First-principles data

Q: What does PET-OMat-S (machine-learned potential) give for MgUSr2O6 (Fm-3m)?
A: The arithmetic mean of the Voigt and Reuss shear moduli is 55.30 GPa, the Hill Young's modulus EH is 142.1 GPa, the elastic modulus C11 is 187.4 GPa, the elastic modulus C12 is 71.69 GPa, the elastic modulus C44 is 53.65 GPa and the Poisson's ratio (Hill) is 0.285.

Task: estimate the HSE06 result for KNiO6I (P312).
Answer: strong-absorption edge at α = 10 × 10⁴ cm⁻¹ 3.295 eV, RI at 589 nm 2.134 and optical constant k at λ = 193 nm 1.113

Task: estimate the revTPSS result for Ge3SeTe2 (I4/mmm).
Answer: median of the optical transition energies 1.242 eV

Q: What does r2SCAN+rVV10 give for WRu3CoSi5 (P4mm) (-1.2% biaxial strain in the (001) plane)?
A: The density of states within about 0.2 eV of the Fermi energy is 0.444 states/eV per atom, the E(ε) − E(0) is 4.921 meV per atom and the average in-plane stress (σxx + σyy)/2 (tensile > 0) is -5.690 GPa.

Task: estimate the MACE-MPA-0+D3(BJ) (machine-learned potential) result for SeOH2 (Pca21) (pressurized to 4.5 GPa) (remark: doubtful: it relaxed to a cell whose proportions differ from the given one's by over 8%).
Answer: V/N 11 A^3/atom

Q: What does PET-OMat-S (machine-learned potential) give for Gd3Si2 (P4/mbm)?
A: The B0 is 57 GPa.

Q: What does HISS give for NbS2 (R-3m)?
A: The density of states within about 0.2 eV of the Fermi energy is 0.511 states/eV per atom and the mean Fermi velocity ⟨vF⟩ is 5.265 10⁵ m/s.

Task: estimate the r2SCAN result for LaZn4Ga2 (Cmmm) (at 5 GPa).
Answer: V/N 17 A^3/atom